Calculated properties

- a-SiO$_{2}$ with a surface OH coverage of 4.1 per nm², reaction O-[C4H12NSi]* + AlMe3 → O-AlMe2* + [C4H12NSi]Me (AlMe3 = trimethylaluminium) at a full inhibitor layer of bis(dimethylamino)dimethylsilane (bound by SiMe2(NMe2)2 + H* → SiC4H12N* + C2H7N; 2.1 per nm²), less one molecule per cell,, 1.45 nm² cell, gas at 10 Pa: transition-state theory on HSE06-D3(BJ)//r2SCAN+rVV10 (remark: not checked against measurements; one patch of a glass that a learned potential made; the reference layer relaxed to a lower form; the slab has a lower form; with estimated vibrations) log10 of the rate constant from the adsorbed state in s⁻¹ at 250 °C -8.0